SiCl₄ on O-terminated TiN(111), with 1 ML O in the next-layer N sites and 1/3 of the O atoms capped by H (coverage 1.08 × 10¹⁴ cm⁻², molecular state) was studied in rev-vdW-DF2 (remark: not checked against measurements; an idealized termination), where its adsorption energy (negative if bound) equals -0.46 eV. Within ωB97M-V/SMD//B3LYP-D4, the first intermediate in the aqueous cleavage of the Ge-F bond of [GeF4-F]⁻ by water (3 further explicit waters, in pure water, associative path; at this point: adduct) is found to have a Ge-F Wiberg bond order (bond to the leaving group) of 0.51, an intrinsic atomic orbital charge on the central Ge of 1.88 e, an intrinsic atomic orbital charge on the leaving F of -0.62 e and a Ge-O Wiberg bond order (new bond) of 0.44. The reaction Hf(NEtMe)4 → Hf(NEtMe)3* + NEtMe* (Hf(NEtMe)4 = tetrakis(ethylmethylamido)hafnium) at a full inhibitor layer of (dimethylamino)trimethylsilane (bound by SiMe3(NMe2) → SiC5H14N* + ½ H2; 1.9 per nm²) on clean ruthenium (0001) surface (1.57 nm² slab cell, gas phase at 10 Pa) was studied in transition-state theory on r2SCAN+rVV10 (remark: not checked against measurements; from a constrained structure, not a true saddle; the inhibitors move aside, over an unknown barrier; with estimated vibrations), where its log10 of the prefactor of the reaction from the adsorbed state in s⁻¹ (250 °C) equals 9.7 and its log10 of the rate constant of the reaction from the adsorbed state in s⁻¹ (250 °C) equals -12.1. Re in an interstitial position (Reᵢ) in diamond cubic silicon in Fd3̄m, #227 (charge 0, spin 1/2, about D2 symmetry, nucleus: Si with 4 Si at 2.36 Å, 6.08 Å from the atom with the most spin, mean of 8 alike) was studied in r2SCAN on HSE06 geometries (remark: sensitive to the k-mesh), where its net spin on the atom (in its Voronoi cell) equals 0.005 electrons. The reaction N-H* + WF6 → N-WF5* + HF on amorphous Si3N4 with 4.3 NH2 and 4.3 NH per nm² (1.16 nm² cell) was studied in rev-vdW-DF2//r2SCAN+rVV10 (remark: r2SCAN+rVV10 missed its lab check on barriers; its edge-sharing tetrahedra may be unusually reactive; one patch of a glass that a learned potential made; the saddle may be that of another motion; the slab has a lower form), where its transition-state energy (relative to the separated reactants) equals -0.32 eV. a single Ni adatom on the Al/Ni-terminated surface of the CsCl-type NiAl(211) slab (ideal, unreconstructed surface) was studied in r²SCAN (remark: not checked against measurements; its lowest form is Ni on Al's site plus Al adatom; uses lower magnetic states in which it wasn't relaxed), where its effective formation energy (against the bulk, stoichiometric crystal at 300 °C) equals 0.56 eV. Within GGA-PBEsol, Ag in fcc Au: grain-boundary diffusion, Σ9 (221)[11̄0] symmetric tilt (remark: the same calculation in r2SCAN missed its lab check) is found to have a segregation energy from its most stable site in bulk Au (negative if bound) of -0.03 eV. Within r2SCAN on HSE06 geometries, the C–O complex (C_{Si}–Oᵢ) in α-quartz silica (charge -1, spin 1/2, about C1 symmetry, nucleus: Si with 5 O at 1.64 to 1.84 Å, 1.64 Å from the atom with the most spin) (remark: this charge is never the stable one) is found to have a net spin on the atom (in its Voronoi cell) of -0.018 electrons. Within r2SCAN-D4//ωB97X-D3(BJ), the gas-phase protolysis SiH2I2 + HCOOH → SiHI2OCHO + H2 (remark: the same calculation in ωB97M-V missed its lab check on activation energies) is found to have an activation enthalpy at 298 K (from separated reactants, singlet path) of 65.5 kJ/mol. Within scalar-relativistic r2SCAN, an isolated pair of neutral Se and Rb atoms (lowest electronic state found, relative to the separate atoms) (remark: not checked against measurements) is found to have an interaction energy (0.7 Å apart) of 630.1 eV, an interaction energy (0.8 Å apart) of 383.4 eV, an interaction energy (0.9 Å apart) of 247.2 eV, an interaction energy (1 Å apart) of 164.7 eV, an interaction energy (1.1 Å apart) of 111.0 eV and an interaction energy (1.2 Å apart) of 74.77 eV. the dissociation of adsorbed CHC into adsorbed C2 and H on the Al/Rh-terminated RhAl(110) surface was studied in rev-vdW-DF2 (remark: not checked against measurements), where its reaction energy (each species adsorbed separately) equals 0.17 eV. the gas-phase dissociative electron attachment e⁻ + NbMe5 → NbMe4 + CH3⁻ was studied in PBE0-D3(BJ)//ωB97X-D3(BJ) (remark: not checked against measurements), where its thermochemical threshold energy at 0 K equals 1.92 eV.